monoclinic zirconium(IV) oxide in No. 14 / optB88-vdW / polycrystalline shear modulus G: 87.8 GPa / isotropic Young's modulus: 225 GPa / Poisson's ratio of a randomly oriented polycrystal: 0.282 / single-crystal elastic constant C11: 296 GPa / single-crystal elastic constant C12: 164 GPa / single-crystal elastic constant C13: 78.2 GPa; vs measured: shear modulus 96.5 GPa (monoclinic), Young's modulus 244 GPa (monoclinic, polycrystal, 298 K), Poisson's ratio 0.3 (monoclinic, ceramic)